Formula & Space group & Case & Functional & Remark & Rigid ΔW_sep per Ge atom (doped minus pure crystal) [eV] & Maximum traction under rigid separation [GPa] & Relative shift of the maximum traction from the pure-crystal value [%] \\
\hline
Cu & Fm-3m & cleavage through a sheet of Ge on Cu sites in the (100) plane, 3.92 Ge per nm² or 1 per 4 primitive cells of the plane, neutral cell, cut between atomic planes 1.79 Å apart & DFT-r2SCAN & not checked against measurements & -0.71 & 20.8 & -11.8 \\